First-principles data

- hexagonal GaN (space group P63mc, #186), Se substituting for N at a mixed (a+c) threading dislocation, Burgers vector 1/3⟨11-23⟩, line along [0001], glide plane (1-100), lowest core structure found, one defect per 10.4 Å of line: r2SCAN meta-GGA d_NN(Se) at the dislocation core, q = +1 2.40 angstrom, Löwdin Q(Se), core site, charge state +1 -0.03 e, distance r from the core center, most stable site, charge state +1 3.8 angstrom, ΔV/V (Voronoi) of its most favorable site in the clean core (q = +1) 15.9 %
- cubic InP (space group F-43m, #216), Se_P substitutional defect at a 30° Shockley partial with In core, Burgers vector 1/6⟨112⟩, line along ⟨110⟩, glide plane (111), core structure: glide set, with its core atoms paired along the line, one defect per 16.7 Å of line: r2SCAN meta-GGA nearest-neighbor distance of Se in bulk, q = +1 2.73 angstrom, net charge on the selenium atom from Löwdin population analysis, for the bulk defect with total charge +1 -0.18 e